According to rev-vdW-DF2, the reaction HCl* → Cl* + H* on Si-terminated ZrSi2(021) (axes c < a < b) (remark: not checked against measurements) has a reaction energy for separately adsorbed reactants and products of -2.00 eV.
According to B2GP-PLYP-D3(BJ)//ωB97X-D3(BJ), the gas-phase ion-pair formation e⁻ + GeMeBr → GeMe⁺ + Br⁻ + e⁻ (remark: not checked against measurements) has a 0 K thermochemical limit for the reaction of 7.30 eV.
According to ωB97M-V//ωB97X-D3(BJ), the gas-phase dissociative ionization e⁻ + CH3C≡CH → CH2C≡CH⁺ + H + 2 e⁻ (parent molecule: propyne) has a 0 K thermochemical limit for the reaction of 12.46 eV.
At the hybrid DFT (HSE06) level, N on the O site in θ-Al<sub>2</sub>O<sub>3</sub> (space group C2/m) (in its lowest form at each charge) (remark: not checked against measurements) shows a trace of the relaxation volume tensor for q = -1, E<sub>F</sub> at the VBM of 3.6 Å³, an Ω<sub>rel</sub> for q = -1 with E<sub>F</sub> at the conduction-band minimum of -3.7 Å³, a biaxial strain coefficient of the formation energy ((001) plane, tensile strain positive) in charge state -1, Fermi energy at the valence-band maximum of -79 meV/% and a ∂E<sub>form</sub>/∂ε for [100] uniaxial loading with free lateral relaxation, tensile strain positive, charge -1, Fermi energy at the VBM of -29 meV/%.